Calculated properties

transition-state theory on HSE06-D3(BJ)//r2SCAN+rVV10 predicts that the reaction O-H* + RuO4 → O-RuO3(OH)* at a full inhibitor layer of 1,2,4-triazole (bound by triazole + OH* → C2H2N3* + H2O; 3.4 per nm²) on amorphous SiO2 with 4.1 OH/nm² (surface cell area 1.45 nm², p = 10 Pa) (remark: not checked against measurements; an unconfirmed saddle; its electronic state is in doubt; one patch of a glass that a learned potential made; the slab has a lower form; with estimated vibrations) has a log10[k(250 °C)/s⁻¹] for the adsorbed precursor state reacting of -7.3.

one-shot HSE06 on r2SCAN+rVV10 orbitals and geometries predicts that a free-standing (-111) slab of monoclinic (P21/c) ZrO2 with 4 cation layers (pristine surface) (remark: not checked against measurements; the k-mesh can miss a band edge) has an ionisation energy (mean of both faces) of 7.59 eV, a mean electron affinity of the two faces of 2.43 eV and a calculated band-gap energy (counting any surface states) of 5.2 eV.

DD-RSH-CAM gives Ta on Al's site in wurtzite AlN in P63mc a PL FWHM (300 K, hole capture, initial charge +1) of 0.67 eV.

transition-state theory on PBE0-D3(BJ) predicts that the gas-phase reaction ZnEt2 + H2O → ZnEt(OH) + C2H6 (remark: not checked against measurements; the barrier from the reactants' complex may be much higher) has a base-10 logarithm of the per-molecule reaction rate in s⁻¹ at 200 °C and p(co-reactant) = 100 Pa of -4.9, a base-10 logarithm of the per-molecule reaction rate in s⁻¹ at 300 °C and p(co-reactant) = 100 Pa of -3.6 and a base-10 logarithm of the per-molecule reaction rate in s⁻¹ at 400 °C and p(co-reactant) = 100 Pa of -2.6.

RPBE//rev-vdW-DF2 gives adsorbed AlCl2F on Al/Ir-terminated IrAl(110) (remark: the same calculation in rev-vdW-DF2 missed its lab check on binding energies) a harmonic Gibbs free energy of adsorption at 10 Pa and 200 °C of 0.02 eV, a harmonic Gibbs free energy of adsorption at 10 Pa and 300 °C of 0.29 eV and a harmonic Gibbs free energy of adsorption at 10 Pa and 400 °C of 0.55 eV.

transition-state theory on optB88-vdW//r2SCAN+rVV10 gives the reaction HfCp2Cl2 → HfC10H10Cl* + Cl* (HfCp2Cl2 = dichlorobis(cyclopentadienyl)hafnium) on amorphous Ta2O5 with 4.7 OH per nm² (1.27 nm² cell, gas at 10 Pa) (remark: r2SCAN+rVV10 missed its lab check on sticking probabilities; one patch of a glass that a learned potential made; other bonds change too; the product can fall back, so it assumes a further step that takes 1 s; the slab has a lower form; with estimated vibrations) a log10 of the net rate per site in s⁻¹ at 150 °C, ignoring competing reactions of 1.4, a log10 of the net rate per site in s⁻¹ at 250 °C, ignoring competing reactions of 0.8, a log10 of the net rate per site in s⁻¹ at 350 °C, ignoring competing reactions of -1.5 and a log10 of the net rate per site in s⁻¹ at 450 °C, ignoring competing reactions of -3.3.

rev-vdW-DF2 gives cyclo[C(C)CCHCHCHCH]* → CCHCHCHCHCC* on Ru(10-15) (remark: this method missed its lab check) a forward barrier Ea,fwd, referenced to the adsorbed reactant of 0.82 eV.

scalar-relativistic LDA predicts that a free pair of neutral vanadium and tungsten atoms (zero of energy at infinitely separated atoms, lowest electronic state obtained) (remark: not checked against measurements) has an E_int at R = 0.3 Å of 9457.6 eV, an E_int at R = 0.35 Å of 6299.3 eV, an E_int at R = 0.4 Å of 4286.9 eV, an E_int at R = 0.45 Å of 2983.1 eV, an E_int at R = 0.5 Å of 2129.9 eV and an E_int at R = 0.6 Å of 1153.2 eV.

HSE06 gives V_O–H complex near the a-Al2O3/a-InGa3Zn2O8 interface (depth in a-Al2O3 = 0.7 Å, relative to interface 1) (remark: one site in one model; a lower structure may be missing; the passivant doesn't stay bonded at the defect; includes a wider rearrangement of the stack; not checked against measurements) an energy released on binding a free H atom, with the Fermi level at the valence-band maximum of amorphous InGa3Zn2O8 of 6.00 eV, an energy required to remove the H atom to a free atom, with the Fermi level at midgap of amorphous InGa3Zn2O8 of 4.57 eV and an E_bind of H (isolated-atom reference, positive = stable against loss of the atom), EF at the amorphous InGa3Zn2O8 CBM of 3.14 eV.

HSE06 on r2SCAN geometries predicts that an In atom (bonded to 6 O at 2.13 to 2.33 Å) in a-In–Ga–Zn–O with cation ratio In:Ga:Zn = 2:2:1 (defect-free, melt-quenched sample 1) (remark: such values missed their lab check, which had only other elements; a learned potential made the glass; the sign means little, as η is near 1) has a ¹¹⁵In quadrupolar coupling constant C_Q of -152 MHz.

r2SCAN-D4//ωB97X-D3(BJ) gives gaseous AlMe2(tBu) (name: (tert-butyl)dimethylaluminium) (remark: this method's mean absolute error is over its lab check's limit) a vertical ionisation energy (VIE) of 8.14 eV.

PBEsol gives anatase-phase TiO2 in which 2 Y and 1 W replace Ti atoms in a cell of 8 formula units (relaxed to zero stress, lowest-energy configuration sampled, SG P1, axes as in ideal anatase, a ≤ b) (remark: not checked against measurements; the anatase cell is partly reconstructed; the cell is polar, so this may be a frozen ferroelectric's response; includes local shifts around the defects) an ionic dipole moment per unit volume from formal charges of 13.6 μC/cm2.

PBEsol gives Cu_2 on H-terminated Si(100)-(2×1), one H per dimer atom (adsorbed without reacting with the surface) (remark: the same calculation in r2SCAN+rVV10 missed its lab check; an atom lies within the surface) an energy of the heaped or upright form less the flat-lying form of 0.14 eV.

r2SCAN+SOC gives IrMgLa4 in F-43m (at the r2SCAN equilibrium geometry) a G/A (ballistic) across (001) of 0.156 ×10¹⁵ S/m², a G/A (ballistic) across (110) of 0.153 ×10¹⁵ S/m² and a G/A (ballistic) across (111) of 0.155 ×10¹⁵ S/m².

DD-PBE0 on HSE06 geometries gives B on the Si site adjacent to O on the N site in β-Si3N4 in P6_3/m (charge -1, spin 1/2, on the N site with 3 Si at a mean 1.74 Å, about C1 symmetry, nucleus: N with 3 Si at 1.71 to 1.74 Å, 2.86 Å from the atom with the most spin) (remark: this charge is never the stable one) a ¹⁴N isotropic hyperfine coupling constant of 18.6 MHz, a ¹⁴N dipolar HFCC A_dip (A∥ = A_iso + 2A_dip) of 1.07 MHz, a quadrupolar coupling constant CQ for nitrogen-14 of -2.16 MHz and a site spin magnetisation (Voronoi-cell integration) of 0.038 electrons.

r2SCAN+rVV10 predicts that a free-standing Hf0.5Zr0.5O2 slab (parent phase: polar orthorhombic Pca21, orientation: (111), cation layers: 5) (polar axis c, Hf and Zr in alternate planes, with 1 × (O replaced by N on the positive face and O replaced by F on the negative face) per 45 Å² cell) (remark: not checked against measurements) has an average bond length of 2-fold coordinated F at the negative polar surface of 2.17 Å, an average Bader charge of F bonded to 2 cations at the negative polar face of -0.78 e, an average bond length of 2-fold coordinated O at the negative polar surface of 1.99 Å, an average Bader charge of O bonded to 2 cations at the negative polar face of -1.26 e, an average bond length of 3-fold coordinated O at the negative polar surface of 2.15 Å and an average Bader charge of O bonded to 3 cations at the negative polar face of -1.33 e.